When a two-dimensional (2D) nanosheet of InGaSe₂ (R3m, rhombohedral) (layer number N = 1) is calculated with PBEsol+D3(BJ) (remark: doubtful), the ionization potential is 6.07 eV. We ran SevenNet-0 (machine-learned potential) on YSc₂In₂N₅ (C2/m, monoclinic) and found that its volume is 12.8 Å³ per atom.